Crystal & Symmetry & Method & Result \\
\hline
spinel Co2MnS4 & - & HSE & clamped-ion dielectric permittivity ε(∞) 9.83; refr. index 3.14; optical birefringence 0.000; sub-bandgap reflectance 0.267; αe 20.0 Å³ per formula unit \\
tetragonal AlVO4 & I-4 & HSE & clamped-ion dielectric permittivity ε(∞) 2.39; refr. index 1.55; optical birefringence 0.002; sub-bandgap reflectance 0.046; αe 9.24 Å³ per formula unit \\
tetragonal Cs3PtH5 & P4/mbm & r²SCAN & clamped-ion dielectric permittivity ε(∞) 3.22; ionic contribution to the dielectric constant 7.27; refr. index 1.79; optical birefringence 0.054; sub-bandgap reflectance 0.081; αe 21.0 Å³ per formula unit \\
monoclinic MnV5O12 & C2 & r2SCAN+U and HSE06 & clamped-ion dielectric permittivity ε(∞) 6.73; ionic contribution to the dielectric constant 4.86; refr. index 2.59; optical birefringence 0.465; sub-bandgap reflectance 0.197; αe 38.6 Å³ per formula unit \\